Calculations on Au2Ag (P-3m1) with PBEsol yield an energy of formation of -0.04 eV per atom. Calculations on TaNbAsP (Pmm2) with PBE yield an energy of formation of -0.79 eV per atom. Calculations on a 2D sheet of Sn2SiGeSe4S4 with MACE-MPA-0 (machine-learned potential) yield an energy of formation of -0.31 eV per atom. Calculations on a 2D sheet of GeSb2Te4 (GST124) (R3m) (layer number N = 1) with rev-vdW-DF2 yield an energy of formation of -0.06 eV per atom. Calculations on WTiO4 (Cmmm) with vdW-DF-C09 yield an energy of formation of -2.72 eV per atom. With PET-OMat-S (machine-learned potential), we obtain for Ti2V2Si3Ge (Fmm2) an energy of formation of -0.38 eV per atom. With PBE, we obtain for Ti3CoPt2GeSi2 (Amm2) an energy of formation of -0.81 eV per atom. Calculations on a 2D sheet of H4CdZnO4 (P2/m) (layer number N = 1) with LDA (remark: doubtful: it includes the strain energy of another functional's geometry) yield an energy of formation of -1.28 eV per atom. With vdW-DF-cx, we obtain for Na2Te (Pnma) (remark: doubtful: it includes the strain energy of another functional's geometry) an energy of formation of -0.97 eV per atom. Experimentally, Na2Te (Fm-3m) has a formation enthalpy of -351.3 kJ/mol (298 K). With r²SCAN, we obtain for Al6P2As3Sb (Cm) an energy of formation of -0.57 eV per atom. With PBE+rVV10L, we obtain for La2Y2Sc3AlO12 (P-4) (remark: doubtful: it includes the strain energy of another functional's geometry) an energy of formation of -3.46 eV per atom. With SevenNet-l3i5 (machine-learned potential), we obtain for ordered In0.75Ga0.25N (Cm) an energy of formation of -0.07 eV per atom. With PBEsol, we obtain for In4Bi3P (I4mm) an energy of formation of 0.06 eV per atom. With PBEsol, we obtain for YCo3NiB (P6/mmm) an energy of formation of -0.36 eV per atom. With PBE, we obtain for wolframite InTaO4 (P2/c) an energy of formation of -2.34 eV per atom. With PBEsol, we obtain for Cs5KTe2H2 (I4/mmm) an energy of formation of -0.70 eV per atom. With r²SCAN+rVV10, we obtain for SrZrO2 (R3m) (remark: doubtful: it includes the strain energy of another functional's geometry) an energy of formation of -2.70 eV per atom. With PBEsol, we obtain for ordered Cd0.5Hg0.5S (Cm) an energy of formation of -0.40 eV per atom. Calculations on ordered Sn0.5Ge0.5 (R-3m) with LDA (remark: doubtful: it includes the strain energy of another functional's geometry) yield an energy of formation of 0.03 eV per atom. With PBE, we obtain for ordered Zn0.75Cd0.25O (Pm-3m) an energy of formation of -1.12 eV per atom. With r²SCAN, we obtain for PdNiSi2 (Pmm2) an energy of formation of -0.39 eV per atom. Calculations on a 2D sheet of SnGeS2Se2 (C2/m) (layer number N = 1) with rev-vdW-DF2 yield an energy of formation of -0.21 eV per atom. Calculations on a 2D sheet of ordered GeTe0.75Se0.25 with PBE yield an energy of formation of -0.08 eV per atom. With PBEsol, we obtain for Al5InAs3P3 (P1) an energy of formation of -0.45 eV per atom.